Computed values

crystal; case; theory; remark; result
amorphous SiO2 with 4.1 OH/nm²; reaction O-H* + Si(nBu)(OH)3 → O-Si(nBu)(OH)2* + H2O (Si(nBu)(OH)3 = butyltrihydroxysilane), at a gas pressure of 10 Pa, in a 1.45 nm² simulation cell; transition-state theory on ωB97M-V//r2SCAN+rVV10; "r2SCAN+rVV10 missed its lab check on sticking probabilities; one patch of a glass that a learned potential made; the slab has a lower form; with estimated vibrations"; log10 of the surface reaction rate constant relative to the adsorbed state, k in s⁻¹, T = 250 °C 0.4
chlorine-passivated Si0.5Ge0.5(100)-(2×1) surface with a single Cl on every dimer atom; reaction Ge2H6 → GeH2(GeH3)* + H*, at a gas pressure of 10 Pa, in a 1.22 nm² simulation cell; transition-state theory on HSE06-D3(BJ)//r2SCAN+rVV10; "r2SCAN+rVV10 missed its lab check on sticking probabilities; a lower, reacted state exists; one random arrangement of the alloy; with estimated vibrations"; log10 of the surface reaction rate constant relative to the adsorbed state, k in s⁻¹, T = 250 °C -4.0
clean W(110) surface; "reaction [C2H3O2]* + Mo(NtBu)2(NMe2)2 → NMe2* + [C2H3O2]Mo(NtBu)2(NMe2)* (Mo(NtBu)2(NMe2)2 = bis(tert-butylimido)bis(dimethylamido)molybdenum) at a full inhibitor layer of acetic acid (bound by AcOH → C2H3O2* + ½ H2; 7.4 per nm²), less one molecule per cell,, at a gas pressure of 10 Pa, in a 1.48 nm² simulation cell"; transition-state theory on rev-vdW-DF2//r2SCAN+rVV10; "not checked against measurements; from a constrained structure, not a true saddle; with estimated vibrations"; log10 of the surface reaction rate constant relative to the adsorbed state, k in s⁻¹, T = 250 °C -40.0
hydroxylated m-ZrO2(-111) surface (4.5 bridging OH/nm²); "reaction [C5H7O2]* + Ru(tmm)(CO)3 → [C5H7O2]Ru(tmm)(CO)2* + CO (Ru(tmm)(CO)3 = tricarbonyl(trimethylenemethane)ruthenium) at a full inhibitor layer of acetylacetone (enol) (bound by Hacac + OH* → C5H7O2* + H2O; 3.0 per nm²), at a gas pressure of 10 Pa, in a 1.33 nm² simulation cell"; transition-state theory on ωB97M-V//r2SCAN+rVV10; "not checked against measurements; from a constrained structure, not a true saddle; with estimated vibrations"; log10 of the surface reaction rate constant relative to the adsorbed state, k in s⁻¹, T = 250 °C -35.5
amorphous Al2O3 with 7.2 OH/nm²; "reaction [C6H4N3]* + MoCl5 → Cl* + [C6H4N3]MoCl4 at a full inhibitor layer of benzotriazole (bound by benzotriazole + OH* → C6H4N3* + H2O; 3.6 per nm²), less one molecule per cell,, at a gas pressure of 10 Pa, in a 1.11 nm² simulation cell"; transition-state theory on optB88-vdW//r2SCAN+rVV10; "not checked against measurements; from a constrained structure, not a true saddle; one patch of a glass that a learned potential made; the slab has a lower form; the true top may be higher; with estimated vibrations"; log10 of the surface reaction rate constant relative to the adsorbed state, k in s⁻¹, T = 400 °C 1.3
TiN (100), bare; "reaction [C6H5S]* + Ru(tmm)(CO)3 → [C6H5S]Ru(tmm)(CO)2* + CO (Ru(tmm)(CO)3 = tricarbonyl(trimethylenemethane)ruthenium) at a full inhibitor layer of benzenethiol (bound by PhSH → C6H5S* + ½ H2; 2.8 per nm²), less one molecule per cell,, at a gas pressure of 10 Pa, in a 1.78 nm² simulation cell"; transition-state theory on rev-vdW-DF2//r2SCAN+rVV10; "not checked against measurements; an unconfirmed saddle; its electronic state is in doubt; with estimated vibrations"; log10 of the surface reaction rate constant relative to the adsorbed state, k in s⁻¹, T = 250 °C -3.0
amorphous MoO3 with an OH density of 4.1 nm⁻², as a model of native Mo oxide; reaction O-H* + MoOF4 → O-MoF4(OH)*, at a gas pressure of 10 Pa, in a 1.46 nm² simulation cell; transition-state theory on rev-vdW-DF2//r2SCAN+rVV10; "this method missed its lab check on sticking probabilities; an upper limit; from a constrained structure, not a true saddle; one patch of a glass that a learned potential made; with estimated vibrations"; log10 of the surface reaction rate constant relative to the adsorbed state, k in s⁻¹, T = 250 °C 4.0
Cu2O(100) with 5.6 bridging OH per nm² (a model of copper's native oxide); "reaction [C2H5O]* + Hf(NMe2)4 → NMe2* + [C2H5O]Hf(NMe2)3 (Hf(NMe2)4 = tetrakis(dimethylamido)hafnium) at a full inhibitor layer of ethanol (bound by EtOH + OH* → C2H5O* + H2O; 5.6 per nm²), less one molecule per cell,, 1.43 nm² cell, gas at 10 Pa"; transition-state theory on optB88-vdW//r2SCAN+rVV10; "not checked against measurements; from a constrained structure, not a true saddle; with estimated vibrations"; log10 of the surface reaction rate constant relative to the adsorbed state, k in s⁻¹, T = 250 °C -16.9